Computed values

When Mn4GaAl5 (space group C2/m) is calculated with r2SCAN meta-GGA, the bulk modulus B is 92 GPa.
We ran r2SCAN meta-GGA on tetragonal Sr₂Rh₄Sn₃Ge (space group No. 115) and found that its bulk modulus B is 102 GPa.
When orthorhombic Mg₂Ir₃Sn (space group No. 65) is calculated with r2SCAN meta-GGA, the mean Mg Bader volume is 4.9 Å3, the mean Ir Bader volume is 23.0 Å3 and the mean Sn Bader volume is 13.7 Å3.
We ran r2SCAN+rVV10 on orthorhombic Ba₃Ti₂S₇ (space group No. 65) and found that its Vzz at the Ti nucleus is 2.09 ×10²¹ V/m², its ηQ(Ti) is 0.30, its magnitude of CQ(Ti) is 12.5 MHz and its maximum titanium nuclear quadrupole resonance (NQR) frequency is 2.66 MHz.